Simulation summary

WN (F-43m), at 8 GPa by PBEsol -> density of states within about 0.2 eV of the Fermi energy 0.895 states/eV per atom, Fermi velocity averaged over the Fermi surface 4.931 10⁵ m/s